We ran r2SCAN+D3(BJ)-ATM on Liᵢ× in ordered Mg₀.₁₂₅Zn₀.₈₇₅O (I4̄2m) (simulation box of 32 atoms) and found that its calculated largest eigenvalue gap in the neighborhood of the Fermi level is 1.416 eV and its calculated E_gap (HOMO-LUMO) is 0.000 eV.
We ran r2SCAN on the (100) surface of Ni₈SnAs₂ (P1̄) (8.2 Å thick layer) and found that its WF is 4.72 eV.